Calculated properties

Cs5P5Se12 (P-4) | HSE06+D3 | calculated Eg^dir: 2.41 eV; vs observed: optical gap = 2.17 eV (approximate absorption edge)
Bi2WO6 (Pca21), on the r2SCAN structure | HSE06 with spin-orbit coupling | calculated Eg^dir: 3.31 eV
Ni2SiO4 (Fd-3m) | DFT (r2SCAN) | calculated Eg^dir: 2.67 eV
Pd(IO3)2 (Pbca) | DFT (PBE) | calculated Eg^dir: 1.27 eV